harmonic transition-state theory on RPBE//rev-vdW-DF2 predicts that splitting of chemisorbed SiClF3 into adsorbed SiF3 and a chlorine adatom on Si-terminated TaSi2(10-12) has a lg(k_rev/s⁻¹) at 300 °C, site-normalised, unit coverages of 1.9 and a log10 of the reactive uptake coefficient per gas-surface collision at T = 300 °C of -11.5.
r2SCAN+rVV10 predicts that MoF6 adsorbed on a full inhibitor layer of ethanol (bound by EtOH + OH* → C2H5O* + H2O; 3.4 per nm²) on amorphous SiO2 with 4.1 OH/nm² (lateral cell area: 1.45 nm²) (remark: not checked against measurements; one patch of a glass that a learned potential made; the slab has a lower form) has a non-dissociative adsorption energy (negative if bound) of -0.42 eV.
r2SCAN+rVV10 predicts that non-polar orthorhombic (Pbcn) HfO2 with Si on 6.25% of the cation sites (clamped to the polar phase's (111) plane at +1% biaxial strain, in its own lowest orientation, one quasi-random Hf30Si2O64 cell) has an effective coordination number of silicon of 5.4, an average bond distance of Si to its bonded neighbors of 1.792 Å, an effective coordination number of hafnium of 5.8, an average bond distance of Hf to its bonded neighbors of 2.086 Å, an effective coordination number of oxygen of 2.8 and an average bond distance of O to its bonded neighbors of 2.052 Å.
CCSD(T)//ωB97X-D3(BJ) predicts that the gas-phase electron-impact dissociative ionization CrOBr + e⁻ → O⁺ + CrBr + 2e⁻ (remark: not checked against measurements; a large triples correction) has a minimum energy thermochemically required for the reaction at 0 K of 18.64 eV.
HSE06 ΔSCF predicts that an Al atom (bonded to 4 O at 1.79 to 1.84 Å; 2.2 Å from the defect's centre; 4.6 Å into the amorphous Al2O3 from the interface) at an O vacancy (charge +2; 4.5 Å into the amorphous Al2O3 from the interface) in a stack of Al2O3 film on a cation-terminated (001) In0.5Ga0.5As substrate (remark: atoms' shifts narrowly missed their lab check; one small model of the interface; the alloy is an ordered stand-in; the frozen core made Al's shifts 12% off in test molecules) has an Al 2p core-level shift with respect to the mean binding energy in the interior of a-Al2O3 without the defect of 1.50 eV.
detailed balance with unit sticking on RPBE//rev-vdW-DF2 gives atomic F on Ir(111) (remark: the same calculation in rev-vdW-DF2 missed its lab check on binding energies) a log10(kd/s⁻¹) for desorption at 200 °C of -19.1, a log10(kd/s⁻¹) for desorption at 300 °C of -13.3 and a log10(kd/s⁻¹) for desorption at 400 °C of -9.2.
LDA on r2SCAN+rVV10 geometries predicts that a shorted BaTiO3-based FeCAP (P4mm phase, (001) orientation) with Rh(001) electrodes (16 cation layers, TiO2-terminated bottom and BaO-terminated top, fcc Rh strained to match the film, abrupt interfaces, single domain, polarization up after spontaneous reversal from down) (remark: not checked against measurements) has an Ez in the film (+z along the out-of-plane polarization) of 0.8 MV/cm.
rev-vdW-DF2//r2SCAN+rVV10 predicts that the reaction Zn* + 2 Cl* + 2 HNMe2(g) → Zn vacancy + Zn(NMe2)2(g) + 2 HCl(g) at a top Zn atom (originally bonded to 4 Cl) on delta-ZnCl2 (100) (lateral cell area of 1.82 nm²) (remark: r2SCAN+rVV10 missed its lab check on which materials etch) has an energy of the overall reaction per atom removed of 4.58 eV.
r2SCAN ΔSCF on r2SCAN+rVV10 geometries gives a surface Mo atom (bonded to 10 Mo, and to O of the adsorbate; 0.1 Å above the adsorbate-free surface's top heavy atom; one of 2 alike) beside intact adsorbed acetylacetone (enol) on clean Mo(110) surface (adsorbed at an areal density of 0.89/nm²) (remark: its lab check passed, but had no case like this) a BE(Mo 3d5/2) relative to the Fermi edge with single-line experimental calibration of 227.91 eV, a Mo 3d5/2 BE shift from the substrate signal of 0.01 eV, an initial-state Mo 3d5/2 chemical shift referenced to the substrate signal of 0.17 eV and a final-state contribution to the Mo 3d5/2 core-level shift relative to the substrate peak of -0.16 eV.
scalar-relativistic r2SCAN gives an isolated system of one neutral argon atom and one neutral hafnium atom (collision treated classically, repulsive wall only, lowest state found, as a function of relative translational energy) (remark: not checked against measurements) a diffusion cross-section Q⁽¹⁾ at E = 100 eV of 4.31 Å², a diffusion cross-section Q⁽¹⁾ at E = 300 eV of 2.60 Å², a diffusion cross-section Q⁽¹⁾ at E = 1000 eV of 1.37 Å² and a diffusion cross-section Q⁽¹⁾ at E = 3000 eV of 0.712 Å².
harmonic transition-state theory on optB88-vdW//rev-vdW-DF2 predicts that CCHC* dissociation into CHC* and C* on Rh(111) (remark: the same calculation in rev-vdW-DF2 missed its lab check on barriers) has a log10 of the forward rate coefficient in s⁻¹ at 200 °C of 2.2, a log10 of the forward rate coefficient in s⁻¹ at 300 °C of 4.2, a log10 of the forward rate coefficient in s⁻¹ at 400 °C of 5.6 and a lg(k_rev/s⁻¹) at 300 °C, site-normalised, unit coverages of 3.6.
transition-state theory on r2SCAN+rVV10 predicts that the reaction Si-H* + Hf(NMe2)4 → Si-Hf(NMe2)3* + HNMe2 (Hf(NMe2)4 = tetrakis(dimethylamido)hafnium) at a full inhibitor layer of butylphosphonic acid (bound by BuPO3H2 + H* → PC4H10O3* + H2; 5.1 per nm²) on Si(100)-(2×1):H with one H per dimer atom (in-plane cell area 1.18 nm², pressure of the gas 10 Pa) (remark: not checked against measurements; a surface atom is drawn up, over an unknown barrier; from a constrained structure, not a true saddle; its electronic state is in doubt; other bonds change too; the final products' energy is unknown; with estimated vibrations) has a base-10 logarithm of the per-site net rate in s⁻¹ at 150 °C, assuming no competing reactions of -73.8, a base-10 logarithm of the per-site net rate in s⁻¹ at 250 °C, assuming no competing reactions of -60.8 and a base-10 logarithm of the per-site net rate in s⁻¹ at 350 °C, assuming no competing reactions of -51.8.
transition-state theory on optB88-vdW//r2SCAN+rVV10 predicts that the reaction BuCCH → C6H9* + H* (by C-H scission, on the surface's metal atoms; BuCCH = 1-hexyne) on bare TiN(100) (1.16 nm² cell, gas at 10 Pa) (remark: r2SCAN+rVV10 missed its lab check on sticking probabilities; assumes that the H is carried off) has a base-10 logarithm of the per-site net rate in s⁻¹ at 150 °C, assuming no competing reactions of -1.3, a base-10 logarithm of the per-site net rate in s⁻¹ at 250 °C, assuming no competing reactions of -1.2, a base-10 logarithm of the per-site net rate in s⁻¹ at 350 °C, assuming no competing reactions of -1.1 and a base-10 logarithm of the per-site net rate in s⁻¹ at 450 °C, assuming no competing reactions of -1.0.
CCSD(T)//ωB97X-D3(BJ) predicts that the gas-phase dissociative electron attachment e⁻ + SiH2(OMe)2 → SiH2(OMe) + OCH3⁻ (remark: not checked against measurements) has a minimum energy thermochemically required for the reaction at 0 K of 3.57 eV.
CCSD(T)//ωB97X-D3(BJ) gives e + GaCl2Br → Cl + GaClBr+ + 2e (dissociative ionization, gas phase) (remark: not checked against measurements) a minimum energy thermochemically required for the reaction at 0 K of 12.07 eV.
ωB97M-V//ωB97X-D3(BJ) predicts that the gas-phase addition MoO2I2 + HI → MoO(OH)I3 (remark: not checked against measurements; part of the path wasn't followed, so the barrier may be higher) has an enthalpy of activation at 298 K (singlet pathway, from separated reactants) of 62.8 kJ/mol.